HSE06 run on AgC5O3NH4S [C2] finished: theoretical layer band gap = 2.65 eV
HSE06 run on BaBr2H6N2 [R-3m] finished: theoretical layer band gap = 5.11 eV
HSE06 run on calcium iodide [P-3m1] finished: theoretical layer band gap = 4.98 eV
r2SCAN+rVV10 run on SnTe2Se6 [C2/m] finished: theoretical layer band gap = 0.71 eV, theoretical layer least direct gap = 0.94 eV, theoretical layer band gap with spin-orbit coupling = 0.69 eV
HSE06 run on P2PdS6 [C2] finished: theoretical layer band gap = 1.50 eV
HSE06 run on AtNZr [Pmmn] finished: theoretical layer band gap = 1.68 eV
r2SCAN+rVV10 run on Al2O12Si4 [P-1] finished: theoretical layer band gap = 3.89 eV, theoretical layer least direct gap = 3.91 eV
HSE06 run on F6In2Si [Fmmm] finished: theoretical layer band gap = 4.81 eV
HSE06 run on AtSSc [Pmmn] finished: theoretical layer band gap = 2.38 eV
HSE06 run on BaTe2 [C2/m] finished: theoretical layer band gap = 1.86 eV
HSE06 run on C6H14Ge3N2O6 [P21212] finished: theoretical layer band gap = 4.93 eV
HSE06 run on AgGaP2Se6 [P-31c] finished: theoretical layer band gap = 1.86 eV
HSE06 run on AsCl2Rh [P3m1] finished: theoretical layer band gap = 2.77 eV
r2SCAN+rVV10 run on CoSeCl [P3m1] finished: theoretical layer band gap = 1.65 eV, theoretical layer least direct gap = 1.73 eV
HSE06 run on C12H8Cu2N4S3 [P2/c] finished: theoretical layer band gap = 2.19 eV
r2SCAN+rVV10 run on Br4NaU [C2/m] finished: theoretical layer band gap = 1.10 eV, theoretical layer least direct gap within one spin = 1.11 eV, theoretical layer band gap with spin-orbit coupling = 0.89 eV